{"formula": "amorphous Ge30P10Te18Se42", "xc": "r²SCAN+rVV10", "remark": "a learned potential made the glass", "optical relative permittivity ε_opt": 9.43, "static dielectric constant": 16.0}
{"formula": "amorphous (La2O3)0.85(Al2O3)0.15", "xc": "r²SCAN+rVV10", "remark": "a learned potential made the glass", "optical relative permittivity ε_opt": 4.07, "static dielectric constant": 25.8}
{"formula": "amorphous (SiO2)0.645(GeO2)0.262(Al2O3)0.093", "xc": "r²SCAN+rVV10", "remark": "a learned potential made the glass", "optical relative permittivity ε_opt": 2.34, "static dielectric constant": 4.65}
{"formula": "amorphous Si66H34 (at.%, density 2.218 g/cm³)", "xc": "r²SCAN+rVV10", "remark": "a learned potential made the glass", "optical relative permittivity ε_opt": 13.4, "static dielectric constant": 15.8}
{"formula": "amorphous Bi66Pb34 oxide", "xc": "r²SCAN+rVV10", "remark": "a learned potential made the glass; the cells have voids", "optical relative permittivity ε_opt": 5.10, "static dielectric constant": 24.3}
{"formula": "amorphous Sc50Y50 oxide", "xc": "r²SCAN+rVV10", "remark": "a learned potential made the glass", "optical relative permittivity ε_opt": 4.08, "static dielectric constant": 19.7}
{"formula": "amorphous Ge17Si14Se57Te12", "xc": "r²SCAN+rVV10", "remark": "a learned potential made the glass", "optical relative permittivity ε_opt": 5.97, "static dielectric constant": 8.16}
{"formula": "amorphous (SiO2)0.883(B2O3)0.061(Li2O)0.056", "xc": "r²SCAN+rVV10", "remark": "a learned potential made the glass", "optical relative permittivity ε_opt": 2.15, "static dielectric constant": 4.10}
{"formula": "amorphous (SiO2)0.726(Al2O3)0.274", "xc": "r²SCAN+rVV10", "remark": "a learned potential made the glass", "optical relative permittivity ε_opt": 2.35, "static dielectric constant": 5.40}
{"formula": "amorphous Si76B24 oxynitride with 50% N", "xc": "r²SCAN+rVV10", "remark": "a learned potential made the glass", "optical relative permittivity ε_opt": 3.11, "static dielectric constant": 5.91}
{"formula": "amorphous (B2O3)0.603(SiO2)0.276(Al2O3)0.121", "xc": "r²SCAN+rVV10", "remark": "a learned potential made the glass; the cells have voids", "optical relative permittivity ε_opt": 2.19, "static dielectric constant": 3.91}
{"formula": "amorphous Si53B47 oxynitride with 25% N", "xc": "r²SCAN+rVV10", "remark": "a learned potential made the glass; the cells have voids", "optical relative permittivity ε_opt": 2.55, "static dielectric constant": 4.45}
{"formula": "amorphous Ge18Si30Te36Se16", "xc": "r²SCAN+rVV10", "remark": "a learned potential made the glass", "optical relative permittivity ε_opt": 10.2, "static dielectric constant": 13.7}
{"formula": "amorphous Al0.54Ba0.25Si0.16Sr0.05O1.187N0.162", "xc": "r²SCAN+rVV10", "remark": "a learned potential made the glass", "optical relative permittivity ε_opt": 2.92, "static dielectric constant": 10.2}
{"formula": "amorphous (HfO2)0.67(SiO2)0.27(ZrO2)0.06", "xc": "r²SCAN+rVV10", "remark": "a learned potential made the glass", "optical relative permittivity ε_opt": 3.70, "static dielectric constant": 14.0}
{"formula": "amorphous SiO0.781N0.813", "xc": "r²SCAN+rVV10", "remark": "a learned potential made the glass", "optical relative permittivity ε_opt": 3.15, "static dielectric constant": 6.27}
{"formula": "amorphous As2Te3", "xc": "r²SCAN+rVV10", "remark": "a learned potential made the glass", "optical relative permittivity ε_opt": 16.4, "static dielectric constant": 29.0}
{"formula": "amorphous Nb39Si37Ge24 oxide", "xc": "r²SCAN+rVV10", "remark": "a learned potential made the glass; the cells have voids", "optical relative permittivity ε_opt": 2.96, "static dielectric constant": 8.31}
{"formula": "amorphous In87Zn13 oxide", "xc": "r²SCAN+rVV10", "remark": "a learned potential made the glass", "optical relative permittivity ε_opt": 4.57, "static dielectric constant": 15.9}
{"formula": "Si-Sr-Ca-O glass (cation ratio Si:Sr:Ca = 59:33:8)", "xc": "r²SCAN+rVV10", "remark": "a learned potential made the glass", "optical relative permittivity ε_opt": 2.60, "static dielectric constant": 8.41}
{"formula": "amorphous Al53Hf47 oxide", "xc": "r²SCAN+rVV10", "remark": "a learned potential made the glass", "optical relative permittivity ε_opt": 3.63, "static dielectric constant": 13.8}
{"formula": "amorphous Si0.38Al0.27Ca0.19B0.16O0.831N0.509", "xc": "r²SCAN+rVV10", "remark": "a learned potential made the glass", "optical relative permittivity ε_opt": 3.06, "static dielectric constant": 8.11}
{"formula": "amorphous (TiO2)0.88(HfO2)0.12", "xc": "r²SCAN+rVV10", "remark": "a learned potential made the glass", "optical relative permittivity ε_opt": 5.47, "static dielectric constant": 28.2}
{"formula": "amorphous Si0.7Mg0.3O0.523N0.785", "xc": "r²SCAN+rVV10", "remark": "a learned potential made the glass", "optical relative permittivity ε_opt": 3.42, "static dielectric constant": 8.78}
{"formula": "amorphous (In2O3)0.362(Ga2O3)0.213(ZnO)0.425", "xc": "r²SCAN+rVV10", "remark": "a learned potential made the glass", "optical relative permittivity ε_opt": 4.22, "static dielectric constant": 14.4}
{"formula": "amorphous (Ga2O3)0.905(ZnO)0.095", "xc": "r²SCAN+rVV10", "remark": "a learned potential made the glass", "optical relative permittivity ε_opt": 3.62, "static dielectric constant": 12.6}
{"formula": "amorphous Si0.72Ca0.17B0.11O0.562N0.809", "xc": "r²SCAN+rVV10", "remark": "a learned potential made the glass", "optical relative permittivity ε_opt": 3.31, "static dielectric constant": 8.25}
{"formula": "Si28.4Ca10.9B2.5O32N26.2 glass", "xc": "r²SCAN+rVV10", "remark": "a learned potential made the glass", "optical relative permittivity ε_opt": 3.15, "static dielectric constant": 8.49}
{"formula": "amorphous (SnO2)0.77(ZrO2)0.23", "xc": "r²SCAN+rVV10", "remark": "a learned potential made the glass", "optical relative permittivity ε_opt": 4.32, "static dielectric constant": 16.7}
{"formula": "amorphous (SiO2)0.701(K2O)0.195(Na2O)0.104", "xc": "r²SCAN+rVV10", "remark": "a learned potential made the glass; the cells have voids", "optical relative permittivity ε_opt": 2.27, "static dielectric constant": 6.80}
{"formula": "amorphous (Ga2O3)0.55(MgO)0.45", "xc": "r²SCAN+rVV10", "remark": "a learned potential made the glass", "optical relative permittivity ε_opt": 3.34, "static dielectric constant": 10.9}
{"formula": "amorphous (Al2O3)0.405(HfO2)0.413(Y2O3)0.183", "xc": "r²SCAN+rVV10", "remark": "a learned potential made the glass", "optical relative permittivity ε_opt": 3.48, "static dielectric constant": 13.9}